tetragonal Li₂O (P4₂/mnm, no. 136), (110) facet, d_slab = 9.1 Å; DFT-HSE06; surface energy 0.72 J m-2
trigonal BaRhBiO₆ (P312, no. 149), (11-20) facet, d_slab = 10.8 Å; SevenNet-l3i5 (machine-learned potential); surface energy 0.68 J m-2
rhombohedral Cu₇Al (R-3m, no. 166), (11-20) facet, d_slab = 6.4 Å; SOGGA (remark: doubtful: it includes the strain energy of another functional's geometry); surface energy 1.78 J m-2
RuRh4Al5 (P4/mmm), (110) surface, 4.2 Å film; DFT-PBEsol; surface energy 2.40 J m-2
tetragonal KBH₄ (P4₂/nmc, no. 137), (001) facet, d_slab = 13.0 Å; DFT (LDA); surface energy 0.18 J m-2
B2 ScCo, (110) facet, d_slab = 10.9 Å; DFT-PBEsol (remark: doubtful); surface energy 2.01 J m-2
tetragonal AgCu₄ (I4/mmm, no. 139), (110) facet, d_slab = 3.8 Å; GAM (remark: doubtful: it includes the strain energy of another functional's geometry); surface energy 1.14 J m-2
rhombohedral W₄Ni₉ (R-3m, no. 166), (10-11) facet, d_slab = 11.8 Å; DFT-HSE06 (remark: doubtful: it includes the strain energy of another functional's geometry); surface energy 2.59 J m-2
tetragonal Mg₄PtCu (I422, no. 97), (100) facet, d_slab = 6.4 Å; DFT-PBEsol; surface energy 1.20 J m-2
orthorhombic Mg₃LaY₂Ir₃ (Amm2, no. 38), (010) facet, d_slab = 6.3 Å; PET-OMat-S (machine-learned potential); surface energy 1.16 J m-2
trigonal PdAuSb₂ (P-3m1, no. 164), (10-10) facet, d_slab = 7.4 Å; DFT-PBEsol; surface energy 0.65 J m-2
tetragonal ZrPbO₄ (I4₁md, no. 109), (110) facet, d_slab = 7.4 Å; MACE-MPA-0+D3(BJ) (machine-learned potential); surface energy 1.07 J m-2
cubic Nb₃Rh (Fm-3m, no. 225), (110) facet, d_slab = 4.5 Å; PET-MAD-S 1.6 (machine-learned potential); surface energy 2.36 J m-2
tetragonal LaPd₄In₂ (I4/mmm, no. 139), (101) facet, d_slab = 13.1 Å; r2SCAN+SOC; surface energy 1.10 J m-2
tetragonal Ba₂Au₅Ga (I4mm, no. 107), (100) facet, d_slab = 16.3 Å; optB88-vdW (remark: doubtful: it includes the strain energy of another functional's geometry); surface energy 0.77 J m-2
Ta2MoCo (P4/mmm), (110) surface, 8.9 Å film; vdW-DF-C09 (remark: doubtful: it includes the strain energy of another functional's geometry); surface energy 3.03 J m-2
orthorhombic AlBP₂ (Pmn2₁, no. 31), (100) facet, d_slab = 5.2 Å; SCAN+rVV10 (remark: doubtful: it includes the strain energy of another functional's geometry); surface energy 1.04 J m-2
tetragonal ordered MgS₀.₈Se₀.₂ (I4/mmm, no. 139), (100) facet, d_slab = 5.6 Å; DFT-HSE06; surface energy 1.05 J m-2
orthorhombic CaPtZn₃ (Cmcm, no. 63), (110) facet, d_slab = 20.5 Å; DFT-PBEsol; surface energy 1.07 J m-2
YSi2 (P6/mmm), (10-11) surface, 10.4 Å film; MS-PBEl (remark: doubtful: it includes the strain energy of another functional's geometry); surface energy 0.50 J m-2
hexagonal Mg₂Ga (P6₃/mmc, no. 194), (0001) facet, d_slab = 7.2 Å; optB86b-vdW; surface energy 0.71 J m-2
Ti6MoCu (I4/mmm), (100) surface, 4.3 Å film; DFT-HSE06 (remark: doubtful: it includes the strain energy of another functional's geometry); surface energy 1.82 J m-2
Cd4ZnSTe4 (Imm2), (100) surface, 6.7 Å film; DFT-HSE06 (remark: doubtful: it includes the strain energy of another functional's geometry); surface energy 0.28 J m-2
tetragonal ScPt₂In (P4/mmm, no. 123), (110) facet, d_slab = 7.3 Å; SCAN+rVV10 (remark: doubtful: it includes the strain energy of another functional's geometry); surface energy 1.18 J m-2
orthorhombic VWMo₂Si₈ (Cmm2, no. 35), (010) facet, d_slab = 11.7 Å; HISS+SOC (remark: doubtful: it includes the strain energy of another functional's geometry); surface energy 2.78 J m-2
tetragonal CdHg₄SSe₄ (I-4m2, no. 119), (100) facet, d_slab = 6.4 Å; r2SCAN+SOC (remark: doubtful: it includes the strain energy of another functional's geometry); surface energy 0.26 J m-2
monoclinic Rh₂Cu₅ (C2/c, no. 15), (110) facet, d_slab = 8.3 Å; PET-OMat-S (machine-learned potential); surface energy 1.86 J m-2
HgBi2 (P-3m1), (10-10) surface, 3.9 Å film; DFT-HSE06 (remark: doubtful: it includes the strain energy of another functional's geometry); surface energy 0.28 J m-2
orthorhombic Cu₂Al (Cmcm, no. 63), (001) facet, d_slab = 6.4 Å; EAM (force field); surface energy 1.19 J m-2
hexagonal Sc₃Pt₂Ag₃ (P-62m, no. 189), (10-10) facet, d_slab = 18.8 Å; DFT-r2SCAN; surface energy 1.78 J m-2
BaLaNO (Pca21), (100) surface, 11.1 Å film; r2SCAN+rVV10; surface energy 0.77 J m-2
LaAsP (P21/c), (010) surface, 13.4 Å film; DFT-PBEsol; surface energy 0.83 J m-2